Calculated properties

Ag$_2$Al$_2$Se$_3$S in C2, no. 5 by PBEsol -> mean atomic volume 23.1 Å^3/atom
Cu₄InGaAl₂O₈ in P2/m by PBE -> mean atomic volume 11.5 Å^3/atom
BaSrCeSnO$_6$ in Pmmm, no. 47 by MACE-MPA-0 (machine-learned potential) -> mean atomic volume 15.9 Å^3/atom
HfV$_3$ in Cmmm, no. 65 by PBEsol -> mean atomic volume 15.0 Å^3/atom